## bare Pt(111) surface, reaction RuCpEt(CO)2 → Ru(C5H5)(CO)2* + Et* (RuCpEt(CO)2 = dicarbonyl(cyclopentadienyl)(ethyl)ruthenium), lateral cell area: 1.07 nm²
r2SCAN+rVV10 results
remark: this method missed its lab check on barriers; a lower path may exist; its electronic state is in doubt
surface reaction barrier starting from the adsorbed state: 0.90 eV
E_TS − E(separated reactants): -1.79 eV

## a single Cu adatom on one layer of pseudomorphic Cu on Ta(110)
DFT-PBEsol results
remark: not checked against measurements; the adatom is metastable, as it's lower once it enters or rearranges the surface; the adatom is partly embedded, or the surface buckles under it; the added element's arrangement is assumed
hopping diffusion barrier E_hop along the lowest-barrier direction: 0.109 eV
energy barrier for the exchange mechanism with a surface atom: 0.071 eV

## otherwise clean Si(001)-2×1 with in-plane strain ε∥ = −1.5%, reaction BH2* → BH* + H* (decomposition of an adsorbed fragment; the group's H moves to a surface Si atom that is three or more bonds from its site, and its B atom bonds to a surface Si atom that is two bonds from its site) at the two atoms of one dimer (Si-BH2 and Si-H), 2.29 nm² slab cell
r2SCAN+rVV10 results
remark: a state with two lone dangling bonds may have a lower, spin-polarized form; the surface rearranged as it relaxed
formed H-Si bond length in the final state (FS): 1.49 Å
formed B-Si bond length in the final state (FS): 1.99 Å

## N DB (two Si backbonds) + H near the Si4O5N2/Si(001) interface, 3.7 Å from interface 2 on the amorphous Si4O5N2 side
HISS results
remark: one site in one model; a lower structure may be missing; not checked against measurements
binding energy E_b referenced to an isolated H atom, positive for a bound state, with the defect charge unchanged at 0: 5.19 eV
energy required to remove H as a free atom with E_F at the top of the Si valence band: 5.19 eV
binding energy relative to an isolated H atom with the Fermi level at Si midgap (positive = bound): 4.74 eV
binding energy relative to an isolated H atom with the Fermi level at the Si conduction band minimum (positive = bound): 4.04 eV

## (110) surface of molybdenum with a 2×1 superstructure of oxygen in threefold hollows at half-monolayer coverage, B atom (bonded to 4 H and B; 1.9 Å above the adsorbate-free surface's top heavy atom) of intact adsorbed B2H6, coverage 0.89 × 10¹⁴ cm⁻²
r2SCAN ΔSCF on r2SCAN+rVV10 geometries results
remark: not checked against measurements; at best metastable, as a reacted form is lower
work-function-corrected B 1s BE shift (adsorbate-free surface Φ added) relative to B bonded to 4 H and B in gas-phase B2H6: -1.67 eV
initial-state contribution to the B 1s core-level shift relative to B bonded to 4 H and B in gas-phase B2H6 (work function of the adsorbate-free surface added): 1.35 eV
final-state part of ΔBE(B 1s) vs. B bonded to 4 H and B in B2H6(g) (work function Φ of the adsorbate-free surface added): -3.02 eV

## TiSi2 (Fddd), dissolved Ni, rich limits set by the pure elements or spontaneous vacancies, ignoring other compounds
DFT (r2SCAN) results
remark: not checked against measurements
activation energy for interstitial diffusion at equilibrium under Ti-rich conditions, referenced to the most stable site: 1.92 eV
activation energy for interstitial diffusion at equilibrium under Si-rich conditions, referenced to the most stable site: 1.88 eV

## isolated Ir adatom on the bare InP(110) surface
r2SCAN+rVV10 results
remark: this method missed its lab check on metal adatoms; the adatom is metastable, as it's lower once it enters or rearranges the surface; it lies within the top layers, so is no ordinary adatom
energy change on adsorbing an isolated atom on the surface (negative if bound): -5.162 eV

## the gas-phase dissociation Rh(SiH3)(CO)⁺ → Rh(SiH3) + CO⁺
ωB97M-V//ωB97X-D3(BJ) results
remark: not checked against measurements
E_diss at 0 K: 8.54 eV

## Cu (Fm-3m), cleavage through a sheet of interstitial H in the (111) plane, 9.04 H per nm² or 1 per 2 primitive cells of the plane, neutral cell, cut between atomic planes 2.06 Å apart
r2SCAN+rVV10 on r2SCAN geometries results
change in relaxed work of separation per H atom (bulk-to-surface segregation energy, negative if embrittling): -0.75 eV
change in relaxed work of separation ΔW_sep/W_sep,0 relative to the pure crystal: -29.3 %

## amorphous Al2O3 bearing 7.2 OH groups per square nanometer, Si atom (bonded to N and 3 C) of intact adsorbed SiMe3(NMe2), coverage 0.90 × 10¹⁴ cm⁻²
HSE06 ΔSCF on r2SCAN+rVV10 geometries results
remark: not checked against measurements; one small patch, and a learned potential made the glass; the surface is metastable, as it has a lower form
Si 2p3/2 core-level shift (CLS) referenced to Si with one N and 3 C neighbors in the free SiMe3(NMe2) molecule: 0.50 eV

## amorphous InGaZnO4 of low density (5.53 g/cm³), O atom (bonded to 1 In and 2 Ga; 2.86 Å from the defect) at an O vacancy holding one H (charge -1; as H on metal; the missing O was bonded to 3 In and 1 Ga; nearest metals Zn at 1.4 Å, In at 1.8 Å, In at 2.3 Å, Ga at 3.0 Å and Ga at 3.5 Å)
DFT (r2SCAN) results
remark: such values missed their lab check; a learned potential made the glass; metals trap two of the electrons, and in HSE06 such forms are almost never as stable as charge +1; includes a lasting rearrangement of the glass
¹⁷O quadrupole coupling C_Q (eQV_zz/h): 3.61 MHz
asymmetry parameter η of the electric field gradient tensor: 0.44

## bare Ru(0001) surface, reaction [C5H14NSi]* + Ru(EtCp)(dmpd) → dmpd* + [C5H14NSi]Ru(EtCp)* (Ru(EtCp)(dmpd) = (2,4-dimethylpentadienyl)(ethylcyclopentadienyl)ruthenium) at a full inhibitor layer of (dimethylamino)trimethylsilane (bound by SiMe3(NMe2) → SiC5H14N* + ½ H2; 1.9 per nm²), surface cell area 1.57 nm², p = 10 Pa
transition-state theory on r2SCAN+rVV10 results
remark: not checked against measurements; from a constrained structure, not a true saddle; the final products' energy is unknown; with estimated vibrations
log10 of the net turnover frequency in s⁻¹ at 150 °C, neglecting competing reactions: -47.3
log10 of the net turnover frequency in s⁻¹ at 250 °C, neglecting competing reactions: -38.5
log10 of the net turnover frequency in s⁻¹ at 350 °C, neglecting competing reactions: -32.4

## phosphosilicate glass with one P to eight Si (modelled as Si32P4O74), one H2 molecule, at one cell's bottleneck, in a ring of 6 Si and 6 O atoms, centred 2.15 Å from the nearest atom of the undisturbed glass, closest contact H to O 2.25 Å, at the transition state
r2SCAN+rVV10 results
remark: the glass is a bond-switching model
q_Bader(molecule): 0.00 e
intramolecular bond length: 0.738 Å
max. atomic displ. (host atoms): 0.25 Å
energy cost of deforming the glass: 0.11 eV

## bare Co(0001), ordered monolayer of the thiol C4H10S (R-SH → RS* + ½ H2, R = butyl)
r2SCAN+rVV10 on rev-vdW-DF2 geometries results
remark: not checked against measurements; a small difference, which magnifies errors
reaction energy per additional molecule as coverage goes from 3.81 to 4.76 nm⁻² (negative if favourable): -1.8 eV
reaction energy per additional molecule as coverage goes from 4.76 to 5.44 nm⁻² (negative if favourable): -2.4 eV

## SiBr3I surface species on a NbSi2(10-12) slab with silicon termination
rev-vdW-DF2 results
adsorption zero-point energy difference, adsorbed minus free state: 0.01 eV
sum of net atomic Bader charges over the adsorbate: -0.11 e
adsorbate-induced work function change, one adsorbate per 1.53 nm²: -0.33 eV
upper end of the adsorbate's harmonic vibrational spectrum: 455 1/cm

## gas-phase dissociative ionization e⁻ + GeMe(OH) → GeMe + OH⁺ + 2 e⁻
r2SCAN-D4//ωB97X-D3(BJ) results
remark: not checked against measurements
0 K thermochemical threshold energy: 17.32 eV